Compound	System	Functional	Remark	ETS − EIS, with the adsorbed state as initial state (IS) [eV]	TS energy relative to separated reactants [eV]	E(adsorbed products) − E(separated reactants) [eV]	Reaction energy between isolated reactants and isolated products [eV]	Reaction energy between isolated reactants and isolated products, surface annealed [eV]	Desorption energy E_des of the gas-phase product [eV]
clean (0001) surface of ruthenium	reaction C4H7O2* + H2 → nPrCOOH + H* at a full inhibitor layer of butanoic acid (bound by nPrCOOH → C4H7O2* + ½ H2; 6.3 per nm²), 1.57 nm² supercell	rev-vdW-DF2//r²SCAN+rVV10	r2SCAN+rVV10 missed its lab check on layers' densities and losses	0.91	0.55	0.28	1.30	1.11	1.02